Computed values

r2SCAN run on Cl-doped SnO2 (P42/mnm, 3.12% of O sites substituted, 1.7×10²¹ cm⁻³), neutral dopants in a periodic supercell, undoped r2SCAN lattice parameters, C_2v site symmetry, without SOC (remark: the same calculation in HSE06 missed its lab check; another form is close in energy, and other methods may prefer it) finished: computed electron-induced band gap change in the pristine host (jellium model, equal carrier density) = -0.012 eV, blue shift of the absorption edge of the undoped host at the same electron concentration in jellium = 1.813 eV, optical effective mass for the same electron doping modelled by a uniform neutralising background instead of dopants = 0.453 m_0, unscreened Drude plasma energy with the dopants replaced by jellium at the same free-electron density = 2.29 eV
LAK on r2SCAN+rVV10 geometries run on 2H-MoTe2 (P63/mmc) with Nb on 3.12% of the Mo sites (4.1×10²⁰ cm⁻³), bulk layered crystal, periodic array of neutral dopants, at the undoped r2SCAN+rVV10 lattice, no spin-orbit coupling (remark: the same calculation in HSE06 missed its lab check) finished: computed bandgap shift of the undoped host with the same number of holes and a uniform compensating background = 0.000 eV
HSE06 on r2SCAN geometries run on GaAs (F-43m) with Si on 3.12% of the Ga sites (6.9×10²⁰ cm⁻³), periodic array of neutral dopants, at the undoped r2SCAN lattice, no spin-orbit coupling (remark: this method missed its lab check) finished: computed electron-induced band gap change in the pristine host (jellium model, equal carrier density) = -0.016 eV
TASK on r2SCAN+rVV10 geometries run on As-substituted 2H-MoSe2 (P63/mmc, 6.25% of the Se sublattice, 2.0×10²¹ dopants/cm³), non-SOC calculation, bulk layered phase, ordered array of charge-neutral dopants, undoped lattice constants from r2SCAN+rVV10 (remark: the same calculation in HSE06 missed its lab check) finished: computed bandgap shift of the undoped host with the same number of holes and a uniform compensating background = 0.012 eV
HSE06 on r2SCAN geometries run on Ge-doped InGaZnO4 (R3m, 11.1% of Ga sites substituted, 1.4×10²¹ cm⁻³), host crystal with unmixed Ga and Zn layers at its undoped r2SCAN lattice constants, regularly spaced neutral dopants, without spin-orbit effects (remark: this method missed its lab check) finished: computed electron-induced band gap change in the pristine host (jellium model, equal carrier density) = -0.130 eV, blue shift of the absorption edge of the undoped host at the same electron concentration in jellium = 1.257 eV, optical effective mass for the same electron doping modelled by a uniform neutralising background instead of dopants = 0.443 m_0, unscreened Drude plasma energy with the dopants replaced by jellium at the same free-electron density = 2.06 eV
TASK on r2SCAN geometries run on hexagonal GaN (P63mc) with Se substituting for 2.78% of the N atoms (1.2×10²¹ cm⁻³), periodic charge-neutral doping, pristine r2SCAN lattice constants, SOC not included (remark: the same calculation in HSE06 missed its lab check) finished: computed electron-induced band gap change in the pristine host (jellium model, equal carrier density) = -0.045 eV, blue shift of the absorption edge of the undoped host at the same electron concentration in jellium = 1.480 eV, optical effective mass for the same electron doping modelled by a uniform neutralising background instead of dopants = 0.444 m_0, unscreened Drude plasma energy with the dopants replaced by jellium at the same free-electron density = 1.95 eV
HSE06 on r2SCAN geometries run on heavily Be-doped GaN (P6₃mc) at a doping level of 9.2×10²⁰ cm⁻³ (2.08% of Ga replaced), periodic charge-neutral doping, pristine r2SCAN lattice constants, SOC not included (remark: this method missed its lab check) finished: computed bandgap shift of the undoped host with the same number of holes and a uniform compensating background = -0.029 eV, shift of the absorption edge to higher energy in the dopant-free host with the same number of holes in jellium = 0.226 eV, conductivity effective mass of the undoped host with an equal hole concentration in jellium = 1.30 m_0, unscreened ħω_p (undoped host, same hole concentration in jellium) = 0.985 eV
r2SCAN run on InAs (F-43m) with Mg on 3.12% of the In sites (5.6×10²⁰ cm⁻³), periodic array of neutral dopants, at the undoped r2SCAN+rVV10 lattice, no spin-orbit coupling (remark: the same calculation in HSE06 missed its lab check) finished: computed bandgap shift of the undoped host with the same number of holes and a uniform compensating background = 0.010 eV, shift of the absorption edge to higher energy in the dopant-free host with the same number of holes in jellium = 0.405 eV, conductivity effective mass of the undoped host with an equal hole concentration in jellium = 0.476 m_0, unscreened ħω_p (undoped host, same hole concentration in jellium) = 1.27 eV
TASK on r2SCAN geometries run on InGaZnO4 (R3m) with Zr on 11.1% of the In sites (1.4×10²¹ cm⁻³), crystal with Ga and Zn in separate layers, periodic array of neutral dopants, at the undoped r2SCAN lattice, no spin-orbit coupling (remark: the same calculation in HSE06 missed its lab check) finished: computed electron-induced band gap change in the pristine host (jellium model, equal carrier density) = -0.034 eV, blue shift of the absorption edge of the undoped host at the same electron concentration in jellium = 1.243 eV, optical effective mass for the same electron doping modelled by a uniform neutralising background instead of dopants = 0.473 m_0, unscreened Drude plasma energy with the dopants replaced by jellium at the same free-electron density = 1.99 eV
TASK on r2SCAN geometries run on Si (Fd-3m) with Sb on 0.781% of the Si sites (3.9×10²⁰ cm⁻³), periodic array of neutral dopants, at the undoped r2SCAN lattice, no spin-orbit coupling (remark: the same calculation in HSE06 missed its lab check) finished: computed electron-induced band gap change in the pristine host (jellium model, equal carrier density) = -0.009 eV, optical effective mass for the same electron doping modelled by a uniform neutralising background instead of dopants = 0.317 m_0, unscreened Drude plasma energy with the dopants replaced by jellium at the same free-electron density = 1.30 eV
r2SCAN run on Ge (Fd-3m) doped with 1.56 at.% substitutional In (6.8×10²⁰ cm⁻³), periodic neutral impurities, r2SCAN lattice of the undoped host, spin-orbit coupling neglected, conduction band minimum taken at the L point (remark: the same calculation in HSE06 missed its lab check; the band edge that is followed isn't the host's outermost in this method) finished: computed bandgap shift of the undoped host with the same number of holes and a uniform compensating background = 0.008 eV
HSE06 on r2SCAN geometries run on Ge (Fd-3m) doped with 0.781 at.% substitutional Sb (3.4×10²⁰ cm⁻³), periodic neutral impurities, r2SCAN lattice of the undoped host, spin-orbit coupling neglected, conduction band minimum taken at the L point (remark: this method missed its lab check; the band edge that is followed isn't the host's outermost in this method) finished: computed electron-induced band gap change in the pristine host (jellium model, equal carrier density) = -0.015 eV
LAK on r2SCAN geometries run on zinc-blende SiC (3C, F-43m) with 3.7% As substitution on the C sublattice (1.8×10²¹ dopants/cm³), periodic charge-neutral doping, pristine r2SCAN lattice constants, SOC not included (remark: the same calculation in HSE06 missed its lab check) finished: computed electron-induced band gap change in the pristine host (jellium model, equal carrier density) = -0.060 eV, optical effective mass for the same electron doping modelled by a uniform neutralising background instead of dopants = 0.385 m_0, unscreened Drude plasma energy with the dopants replaced by jellium at the same free-electron density = 2.53 eV
r2SCAN run on Si (Fd-3m) doped with 0.463 at.% substitutional As (2.3×10²⁰ cm⁻³), periodic charge-neutral doping, pristine r2SCAN lattice constants, SOC not included (remark: the same calculation in HSE06 missed its lab check) finished: computed electron-induced band gap change in the pristine host (jellium model, equal carrier density) = -0.002 eV, optical effective mass for the same electron doping modelled by a uniform neutralising background instead of dopants = 0.308 m_0, unscreened Drude plasma energy with the dopants replaced by jellium at the same free-electron density = 1.01 eV
TASK on r2SCAN geometries run on zinc-blende SiC (3C, F-43m) with 3.7% Te substitution on the Si sublattice (1.8×10²¹ dopants/cm³), neutral impurities periodically arranged on sites of -43m symmetry, undoped crystal's r2SCAN cell dimensions, no spin-orbit interaction (remark: the same calculation in HSE06 missed its lab check; another form is close in energy, and other methods may prefer it) finished: computed electron-induced band gap change in the pristine host (jellium model, equal carrier density) = -0.102 eV, optical effective mass for the same electron doping modelled by a uniform neutralising background instead of dopants = 0.392 m_0, unscreened Drude plasma energy with the dopants replaced by jellium at the same free-electron density = 3.55 eV
r2SCAN run on Ti-doped InGaZnO4 (R3m, 11.1% of Ga sites substituted, 1.4×10²¹ cm⁻³), host crystal with unmixed Ga and Zn layers at its undoped r2SCAN lattice constants, regularly spaced neutral dopants, without spin-orbit effects (remark: the same calculation in HSE06 missed its lab check) finished: computed electron-induced band gap change in the pristine host (jellium model, equal carrier density) = -0.002 eV, blue shift of the absorption edge of the undoped host at the same electron concentration in jellium = 1.355 eV, optical effective mass for the same electron doping modelled by a uniform neutralising background instead of dopants = 0.465 m_0, unscreened Drude plasma energy with the dopants replaced by jellium at the same free-electron density = 2.01 eV